alpha-Al2O3 (R-3c), Mg on Al's site next to a vacancy of O, net spin 0 μB at charge +1 and 1 μB at charge 0 by DD-r2SCAN (remark: such values missed their lab check) → emission linewidth at 0 K for electron capture by the +1 charge state 0.78 eV, luminescence band width at 0 K for capture of a hole by the defect with charge 0 0.79 eV
zircon-type ZrSiO₄, Au_{Zr} by HSE → lowest charge state that is stable -3 e
the gas-phase ligand exchange TaI5 + TiCl4 → TaClI4 + TiCl3I by ωB97M-V//ωB97X-D3(BJ) (remark: not checked against measurements) → relative enthalpy ΔH of the singlet TS in step 1 of 2 at 298 K (separated reactants as zero) -17.9 kJ mol⁻¹
hydroxylated wurtzite ZnO(10-10), with 3.0 terminal OH, 3.0 bridging OH and 3.0 H2O per nm², reaction O-H* + Hf(NMe2)4 → O-Hf(NMe2)3* + HNMe2 (first ligand exchange), 1.34 nm² cell by r2SCAN+rVV10 (remark: this method missed its lab check on barriers; a barrierless path may exist) → activation barrier relative to the adsorbed state 0.00 eV, relative energy of the transition state (zero = separated reactants) -1.64 eV, ΔE‡_rev (adsorbed products) 0.14 eV